Calculated properties

When the (0001) surface plane of HgBi2 in P-3m1, No. 164 (10.7 Å film) is calculated with r²SCAN, the surface energy is 0.87 J/m2.
We ran r²SCAN on the (010) surface plane of CsRbAu2 in Amm2, No. 38 (12.3 Å film) and found that its surface energy is 0.37 J/m2.
We ran HISS on the (11-20) surface of YInSe2 in R3m (4.0 Å film) (remark: doubtful: it includes the strain energy of another functional's geometry) and found that its surface energy is 0.45 J/m2.
When the (110) surface plane of RuSn in Pm-3m, No. 221 (13.6 Å film) is calculated with r2SCAN+SOC, the surface energy is 1.02 J/m2.